DFT results

| Formula | Space group | System | Functional | Result |
|---|---|---|---|---|
| GaHf2NbO8 | I-42m | - | PBEsol | formation enthalpy -2.92 eV atom⁻¹ |
| SO2Cl2 | Fdd2 | (111)-oriented surface | r²SCAN+rVV10 | surface formation energy 0.15 J/m2 |